Calculated properties

1. gas-phase reaction e⁻ + Sc(t-C4H9)Cl2 → ScCl2⁻ + t-C4H9⁺ + e⁻: CCSD(T)//ωB97X-D3(BJ) (remark: not checked against measurements; spin-contaminated) 0 K thermochemical threshold energy 8.10 eV
2. gas-phase ion-pair formation e⁻ + Cu(Me-amd)2 → Cu(Me-amd)⁺ + Me-amd⁻ + e⁻, Me-amd: N,N'-dimethylacetamidinato: ωB97M-V//ωB97X-D3(BJ) (remark: not checked against measurements) 0 K thermochemical threshold energy 7.91 eV